| Formula | Space group | Case | Theory | Remark | Result |
|---|---|---|---|---|---|
| zinc blende gallium monoarsenide | F-43m | As_Ga–O_As, Cs geometry, charge q = -1 | RPBE at r2SCAN's lattice | may depend on the cell's size and k-points | ⟨d(O–Ga)⟩ over 2 Ga neighbors of the defect O 1.922 angstrom |
| fourth intermediate in the aqueous cleavage of the Si-N bond of Si(NH2)F2-N(SiH3)2 (a cluster model of silicon nitride) by water | - | 3 further explicit waters, in pure water, associative path; at this point: adduct | ωB97M-V/SMD//B3LYP-D4 | - | Si-N WBO (bond to leaving group) 0.41; intrinsic atomic orbital partial charge on the central silicon atom 1.87 e; partial charge on the leaving nitrogen from intrinsic atomic orbital analysis -1.09 e |
| bond scission in CCHCHCHCC* to give CHCHCHCC* and C* on a β-Mo2N(001) slab terminated by Mo and N atoms | - | - | rev-vdW-DF2 | not checked against measurements | reaction energy at infinite separation of the adsorbed species -0.67 eV |
| α-cristobalite SiO2(101) with 4.9 single silanols per nm² | - | N atom (in C9H24HfN3O3; bonded to 2 C and Hf; one of 3 alike) of the adsorbed product of the step O-Hf(NEtMe)3* + O3 → O-Hf(NEtMe)2(NMeCHMe-OOOH)* (earlier: Hf(NEtMe)4 binds at O-H and loses NEtMe as HNEtMe), coverage 0.61 per nm² | PBEsol ΔSCF on r2SCAN+rVV10 geometries | its lab check passed, but had no case like this; the product may have lower forms | E_B(N 1s) (adsorbate-free surface E_vac = 0, calibrated to one experimental line) 403.07 eV |